Simulation summary

PBE gives SiC (#160) (at p = 9 GPa) a near-Fermi-level density of states (DOS, window half-width ≈ 0.2 eV) of 0.141 states/eV per atom.
r2SCAN+D3(BJ)-ATM predicts that ZrSnHf2Si4O16 (Immm) (-1.2% biaxial strain in the (001) plane) has a volume per atom of 9.9 A^3/atom.
LDA predicts that PbCdS2 (#166) has a volume per atom of 22.0 A^3/atom.
PBEsol gives CoFe (#74) ((001) in-plane biaxial strain of -0.8%) a calculated band-gap energy of 0.00 eV. In experiments on unstrained CoFe (phase not stated), the band gap is 0 eV (metallic, no gap).